DFT results

With MACE-MPA-0 (machine-learned potential), we obtain for Si substituting for Ag in chalcopyrite AgInS2 in I-42d (1 in 10) a substitution energy of 1.82 eV.
With HSE, we obtain for a Ta substitutional on Hf (15-fold site) in Hf₃AlN in Cmcm, orthorhombic (on 1 of 18 sublattice sites) a substitution energy of 0.51 eV.
Calculations on Y substituting for Sr in Sr2AuBiO6 in C2/m (1 in 10) with GGA-PBEsol yield a substitution energy of -1.59 eV.
Calculations on an In substitutional on Si in PtNiSi in P4/nmm, tetragonal (on 1 of 8 sublattice sites) with GGA-PBEsol yield a substitution energy of 1.82 eV.
Calculations on a P substitutional on N (site 2 of 2) in wurtzite-derived MgGeN₂ (on 1 of 16 sublattice sites) with MACE-MPA-0 (machine-learned potential) yield a substitution energy of 1.86 eV.
Calculations on a Cd substitutional on Pd (site 4 of 4) in ZrMn₂Pd₉ in P4/mmm, tetragonal (on 1 of 18 sublattice sites) with BEEF-vdW (remark: doubtful: it includes the strain energy of another functional's geometry) yield a substitution energy of 0.07 eV.
Calculations on an Au substitutional on Nb in NbTe₄ in C2/c, monoclinic (on 1 of 6 sublattice sites) with PET-OMat-S (machine-learned potential) yield a substitution energy of 2.47 eV.
Calculations on As substituting for P (site 2 of 2) in Ga3Al2P3Sb2 in Cm (1 in 9) with r²SCAN+SOC (remark: doubtful: it includes the strain energy of another functional's geometry) yield a substitution energy of 0.10 eV.